non-crystalline InGaZnO$_4$, H atom (neighbours In at 1.73 Å (which has 4 O); nearest O at 2.42 and 2.49 Å) at interstitial H (charge -1; as H on metal; nearest metals In at 1.7 Å, Ga at 2.4 Å, In at 2.6 Å, In at 3.1 Å and In at 3.2 Å) by LAK on r2SCAN geometries (remark: such values missed their lab check, which had only other elements; a learned potential made the glass; usually not the lowest form at this charge) → ²H quadrupole coupling constant C_Q 0.067 MHz, EFG asymmetry parameter η 0.11